crystal  space group  theory  remark  conduction-band effective mass [mₑ]
BeCdHgSe3  P3m1, trigonal  WC  doubtful: the gap is so narrow that the bands may be inverted  0.04
K2CaSnS4  P2/m  DFT (PBEsol)  -  0.23
GaAl2BSb4  Pm  hybrid DFT (HSE06)  -  0.21
NaLuBi2O6  R3, rhombohedral  DFT (r2SCAN)  -  0.52
PbHgS2  Pmc2_1, orthorhombic  HSE03  -  0.50
CsLiTe  P-6m2, hexagonal  PBEsol+D3  -  0.27
Mg2Zn3S2Te3  Imm2, orthorhombic  DFT (PBEsol)  -  0.14
Y2ScInN4  Pmm2, orthorhombic  revTPSS  -  0.26
BaCaPd2O6  Amm2, orthorhombic  DFT (LDA)  doubtful  1.38
InAl2NP2  Imm2, orthorhombic  r²SCAN+rVV10  -  0.19
BeZn3S2Se2  Cmm2, orthorhombic  GLLB-SC  -  0.21
La2TaVO8  I-4m2, tetragonal  DFT (r2SCAN)  -  1.72
LiAg3TiSeS3  R3m  DFT (PBEsol)  doubtful  1.64
NaLi2Sb  R3m, rhombohedral  DFT (PBEsol)  -  0.14
GePbN2O  Cm, monoclinic  HLE17  -  0.43
BeCd3Se4  I-42m, tetragonal  DFT (LDA)  -  0.08
KNaAl2Po3Te  C2, monoclinic  DFT (r2SCAN)  -  0.31
TlBiCl6  P312  r²SCAN+D3(BJ)  -  0.89
aurous bromide (AuBr)  I4_1/amd, tetragonal  DFT (r2SCAN)  doubtful  0.81
CsAgSiC  Ama2, orthorhombic  DFT (PBEsol)  -  0.40
Al5P3As2  R3m  DFT (PBEsol)  -  0.32
LaHI2  P6_3/mmc, hexagonal  rVV10  -  1.45
Ag2InScSe3S  P1  DFT (LDA)  -  0.27
Na3AgAu2F6  C2/m, monoclinic  DFT (r2SCAN)  -  1.03